RbAgS in P-6m2; MACE-MPA-0 (machine-learned potential); Hill-averaged shear modulus GH 16.89 GPa; Young's modulus (Voigt–Reuss–Hill average) 43.11 GPa; c11 75.41 GPa; c12 38.20 GPa; c13 13.01 GPa; c33 38.16 GPa
ScNiGa in P63/mmc; PET-OMat-S (machine-learned potential); Hill-averaged shear modulus GH 44.65 GPa; Young's modulus (Voigt–Reuss–Hill average) 117.2 GPa; Poisson's ratio (Voigt–Reuss–Hill average) 0.313; longitudinal wave speed cL in a polycrystal 5.201 km/s; speed of sound (shear waves, polycrystal) 2.714 km/s; Debye temperature from elastic constants 360.0 K
La2Ag3Ga in Cm; PET-OMat-S (machine-learned potential); Hill-averaged shear modulus GH 18.09 GPa; Young's modulus (Voigt–Reuss–Hill average) 48.90 GPa; Poisson's ratio (Voigt–Reuss–Hill average) 0.351; longitudinal wave speed cL in a polycrystal 3.213 km/s; speed of sound (shear waves, polycrystal) 1.538 km/s; Debye temperature from elastic constants 177.8 K
In2Ga3AlP6 in Pmm2; GFN1-xTB (tight binding); Hill-averaged shear modulus GH 34.70 GPa; Young's modulus (Voigt–Reuss–Hill average) 89.67 GPa; Poisson's ratio (Voigt–Reuss–Hill average) 0.292; Vickers hardness predicted by an empirical model 5.240 GPa; longitudinal wave speed cL in a polycrystal 5.518 km/s; speed of sound (shear waves, polycrystal) 2.991 km/s
TiCu2Ag in P4mm; MACE-MPA-0 (machine-learned potential); Hill-averaged shear modulus GH 27.47 GPa; Young's modulus (Voigt–Reuss–Hill average) 75.89 GPa; c11 124.5 GPa; c12 85.83 GPa; c13 106.2 GPa; c33 123.8 GPa
Ba4Pt in Pm-3m; SevenNet-0 (machine-learned potential); Hill-averaged shear modulus GH 4.32 GPa; Young's modulus (Voigt–Reuss–Hill average) 12.02 GPa; c11 23.72 GPa; c12 15.89 GPa; c44 4.61 GPa; Poisson's ratio (Voigt–Reuss–Hill average) 0.392
cotunnite-type barium hydride; r²SCAN; Hill-averaged shear modulus GH 18.17 GPa; Young's modulus (Voigt–Reuss–Hill average) 45.71 GPa; Poisson's ratio (Voigt–Reuss–Hill average) 0.258; longitudinal wave speed cL in a polycrystal 3.647 km/s; speed of sound (shear waves, polycrystal) 2.084 km/s
MgZn2In2Se6 in P1; PET-OMat-S+D3(BJ) (machine-learned potential); Hill-averaged shear modulus GH 18.64 GPa; Young's modulus (Voigt–Reuss–Hill average) 48.22 GPa; highest Γ-point phonon frequency of the simulation cell 321.2 cm^-1; mixing energy relative to Zn3In2Se6 and Mg3In2Se6 in the R3 structure 1.506 meV per atom; Poisson's ratio (Voigt–Reuss–Hill average) 0.294; longitudinal wave speed cL in a polycrystal 3.572 km/s
InGeTe3 in R-3; rVV10; Hill-averaged shear modulus GH 12.71 GPa; Young's modulus (Voigt–Reuss–Hill average) 33.01 GPa; c11 63.55 GPa; c12 24.42 GPa; c13 13.83 GPa; c33 32.42 GPa
InGeSbS in P3m1; rev-vdW-DF2; Hill-averaged shear modulus GH 17.55 GPa; Young's modulus (Voigt–Reuss–Hill average) 43.77 GPa; c11 79.53 GPa; c12 20.32 GPa; c13 18.41 GPa
Li3Ba2SrP3 in R32; PET-OMat-S+D3(BJ) (machine-learned potential); Hill-averaged shear modulus GH 25.77 GPa; Young's modulus (Voigt–Reuss–Hill average) 64.26 GPa; highest Γ-point phonon frequency of the simulation cell 413.4 cm^-1; mixing energy relative to LiSrP and LiBaP in the P-6m2 structure 6.853 meV per atom; Poisson's ratio (Voigt–Reuss–Hill average) 0.247; longitudinal wave speed cL in a polycrystal 4.533 km/s
Hg2ZnSe2Te in I-4m2; PBEsol; Hill-averaged shear modulus GH 15.88 GPa; Young's modulus (Voigt–Reuss–Hill average) 43.18 GPa; c11 78.74 GPa; c12 31.46 GPa; c13 44.68 GPa; c33 63.52 GPa